First-principles data

r2SCAN on HSE06 geometries run on diamond (C), Be–O defect pair (Be_{C}–O_{C}), charge +1, spin 1/2, about Cs symmetry, nucleus: C with 4 C at 1.50 to 1.55 Å, 1.5 Å from the atom with the most spin finished: ∫(ρ↑ − ρ↓) dV over the atom's Voronoi cell = 0.005 electrons
HSE06 run on bixbyite Y2O3, F–F defect pair (F_{O}–F_{O}), charge -1, spin 1/2, about C1 symmetry, nucleus: F with 4 Y at 2.33 to 2.42 Å, 1 F at 2.49 Å and 4 O at 2.58 to 2.65 Å, part of the defect, 4.5 Å from the atom with the most spin finished: ∫(ρ↑ − ρ↓) dV over the atom's Voronoi cell = 0.000 electrons
HSE06 run on GaN (gallium nitride), Rh interstitial defect (Rh_{i}), charge +2, spin 1/2, about Cs symmetry, nucleus: Rh with 6 N at 2.15 to 2.41 Å and 6 Ga at 2.29 to 2.72 Å, part of the defect and with the most spin finished: ∫(ρ↑ − ρ↓) dV over the atom's Voronoi cell = 0.667 electrons, local s-channel spin population (PAW-sphere projection) = 0.003 electrons, PAW-sphere p spin population of the atom = -0.002 electrons, d-orbital spin population in the atom's PAW sphere = 0.662 electrons
r2SCAN on HSE06 geometries run on BN (space group F-43m), S on N's site next to a vacancy of N, charge +1, spin 1/2, about Cs symmetry, nucleus: N with 4 B at 1.55 to 1.58 Å, 3.14 Å from the atom with the most spin, mean of 2 alike (remark: a lower, rearranged state exists) finished: ∫(ρ↑ − ρ↓) dV over the atom's Voronoi cell = 0.017 electrons